| compound | space group | system | functional | mean outward NN displacement Δr around the defect [angstrom] | greatest distance moved by any host atom [angstrom] |
|---|---|---|---|---|---|
| monoclinic GeSi2O6 | #5 | neutral Ge vacancy (VGe), 36 atoms per supercell | GGA-PBEsol | -0.161 | 0.343 |
| LiZn | P4/mmm | neutral Zn vacancy, 32-atom cell | GGA-PBEsol | -0.132 | 0.194 |
| Li2TaNbO6 | R3 | neutral Ta vacancy, 40-atom cell | GGA-PBEsol | 0.324 | 0.531 |
| monoclinic CaMn2O4 | #15 | neutral Mn-on-Ca antisite defect (MnCa), 28 atoms per supercell | GGA-PBE | -0.049 | 0.394 |
| rhombohedral Ge2Si5 | #160 | neutral Si vacancy (VSi) (site 4 of 10), 42 atoms per supercell | GGA-PBEsol | -0.454 | 0.990 |
| tetragonal Cd2SeTe | #115 | neutral Cd vacancy (VCd), 32 atoms per supercell | GGA-PBEsol | -0.265 | 0.393 |
| monoclinic Co2Ni2SiGe | #6 | neutral Ni vacancy (VNi) (next to 5 Co, 3 Ge, 3 Ni and 2 Si), 24 atoms per supercell | GGA-PBE | -0.024 | 0.172 |
| Li2TiF6 | P42/mnm | neutral F vacancy (site 2 of 2), 36-atom cell | GGA-PBE | 0.296 | 0.430 |